DFT results

* BaAl2Fe2O7 (P63/m, No. 176), at 4.5 GPa: TASK (remark: doubtful) directionally averaged hole effective mass (harmonic mean) 1.964 m₀
* FeBiTe (P21/c, No. 14), keeping the FeSbTe lattice: r²SCAN directionally averaged hole effective mass (harmonic mean) 0.461 m₀
* XeF2 (I4/mmm, No. 139), uniaxially strained by -1.5% along [001]: LDA directionally averaged hole effective mass (harmonic mean) 1.131 m₀, E_strained − E_unstrained 0.901 meV per atom, applied uniaxial stress (σ > 0 for tension) -0.939 GPa
* Cs2CoSeSF (Cm), +1% uniaxial strain along [11-20]: r2SCAN+rVV10 (remark: doubtful) directionally averaged hole effective mass (harmonic mean) 3.195 m₀
* SrBi2SnO6 (R3, No. 146), biaxial ε∥ = -2.4%, (10-10) plane: LAK (remark: doubtful) directionally averaged hole effective mass (harmonic mean) 2.291 m₀
* YSc2In2N5 (R3m, No. 160): r²SCAN directionally averaged hole effective mass (harmonic mean) 0.431 m₀
* GaBN2 (Aem2, No. 39), at 4 GPa: LDA (remark: doubtful) directionally averaged hole effective mass (harmonic mean) 1.010 m₀
* Hg2Mg3S4Se (R3m, No. 160): PBEsol directionally averaged hole effective mass (harmonic mean) 0.248 m₀
* Pb3Hg2S3Te2 (I-4m2, No. 119), keeping the Cd3Hg2S3Te2 lattice: PBEsol (remark: doubtful: the gap is so narrow that the bands may be inverted) directionally averaged hole effective mass (harmonic mean) 0.933 m₀
* CaC4O4 (I41/amd, No. 141): r²SCAN (remark: doubtful) directionally averaged hole effective mass (harmonic mean) 3.111 m₀
* LiHg2GaTe4 (I-42m, No. 121): PBEsol directionally averaged hole effective mass (harmonic mean) 0.135 m₀
* CGa4Cl6O (R3m, No. 160): rev-vdW-DF2 directionally averaged hole effective mass (harmonic mean) 1.129 m₀
* perovskite TlMnF3, uniaxially strained by -2% along [001]: LDA+U (remark: doubtful) directionally averaged hole effective mass (harmonic mean) 3.139 m₀
* C2Cl4N3P (Cmcm), at 1 GPa: MS0 directionally averaged hole effective mass (harmonic mean) 1.756 m₀
* Cd3Be2Te5 (Imm2, No. 44): r²SCAN directionally averaged hole effective mass (harmonic mean) 0.286 m₀, polycrystalline shear modulus in the Voigt-Reuss-Hill approximation 21.09 GPa, Young's modulus E in the Hill approximation 54.99 GPa, polycrystalline Poisson's ratio ν (Hill average) 0.304, vL (polycrystal) 3.670 km s⁻¹
* C6H5BrN2 (P-1, No. 2): r2SCAN+D3(BJ) (remark: doubtful) directionally averaged hole effective mass (harmonic mean) 4.099 m₀
* KLiNb2S6 (R3, No. 146): r²SCAN directionally averaged hole effective mass (harmonic mean) 0.800 m₀
* C5H12N2S (P21/c), at 1 GPa: r2SCAN+D3(BJ) (remark: doubtful: two programs disagree under rVV10) directionally averaged hole effective mass (harmonic mean) 3.100 m₀
* MgHg2Zn3Te6 (Cm, No. 8): mBJ directionally averaged hole effective mass (harmonic mean) 0.332 m₀
* C10H14O4Pt (P-1): TASK (remark: doubtful) directionally averaged hole effective mass (harmonic mean) 3.159 m₀
* In2Al2STe3 (P3m1): rev-vdW-DF2 directionally averaged hole effective mass (harmonic mean) 0.173 m₀
* RbPbRhF6 (F-43m, No. 216), at 6 GPa: r²SCAN (remark: doubtful) directionally averaged hole effective mass (harmonic mean) 4.822 m₀
* In3GaP3Sb (Cm, No. 8): LAK (remark: doubtful: the gap is so narrow that the bands may be inverted) directionally averaged hole effective mass (harmonic mean) 0.153 m₀
* M'-LuTaO4, biaxial ε∥ = -1.5%, (010) plane: HLE17 directionally averaged hole effective mass (harmonic mean) 2.705 m₀
* BeHgSiSe4 (I-4, No. 82): PBEsol directionally averaged hole effective mass (harmonic mean) 0.279 m₀, polycrystalline shear modulus in the Voigt-Reuss-Hill approximation 24.76 GPa, Young's modulus E in the Hill approximation 62.77 GPa, elastic modulus C11 66.03 GPa, elastic modulus C12 29.62 GPa
* BTe (Fmm2): HSE06 (remark: doubtful) directionally averaged hole effective mass (harmonic mean) 0.280 m₀
* Li2CuPS4 (I-42m): WC directionally averaged hole effective mass (harmonic mean) 1.871 m₀
* Sc3Ga2Al3P8 (Cmm2), +1.6% biaxial strain in the (001) plane: PBEsol directionally averaged hole effective mass (harmonic mean) 1.636 m₀, E_strained − E_unstrained 2.701 meV per atom, mean in-plane stress σ∥ (positive = tensile) 1.240 GPa
* C20H8I2Mn2O8S2 (P-1, No. 2): r²SCAN (remark: doubtful) directionally averaged hole effective mass (harmonic mean) 3.361 m₀
* PdS2Br6 (P-1, No. 2), at 8 GPa: r2SCAN+rVV10 (remark: doubtful) directionally averaged hole effective mass (harmonic mean) 0.409 m₀
* KLaSn2O6 (P4/mmm, No. 123): PBEsol+D3(BJ) (remark: doubtful) directionally averaged hole effective mass (harmonic mean) 1.989 m₀
* TiSSe4O12 (P-1, No. 2): PBEsol directionally averaged hole effective mass (harmonic mean) 1.175 m₀